Computed values

Formula  Symmetry  Theory  Formation enthalpy [eV atom⁻¹]  experimental value
ZnMg3Te4  I-42m  r2SCAN meta-GGA  -0.9  -
InLi5S4  P2_1/m  r2SCAN+rVV10  -1.3  -
chalcopyrite ZnSiAs2  -  HSEsol  -0.3  formation enthalpy = -92.9 kJ/mol, or -0.241 eV/atom
LaPdTl  P-62m  r2SCAN meta-GGA  -0.8  -
PbGeO3  R-3  HSE06+D3  -1.5  -
Co7Ge3  C2/m  r2SCAN meta-GGA  0.0  -
GaPd2Ca  P6_3/mmc  revTPSS  -0.7  -
Zr2MoIn  P4/mmm  r2SCAN meta-GGA  -0.3  -